Compound, Symmetry, Functional, Result
TiMo2In2C2, P3m1, r2SCAN, volumetric mass density 7.90 g/cm3; decomposition energy (negative if stable) 159 meV per atom; cohesive energy 5.36 eV/atom; Fermi-level density of states 0.44 per eV per atom
SrSi2, P6/mmm, r2SCAN, magnetization M 0.00 μ_B/atom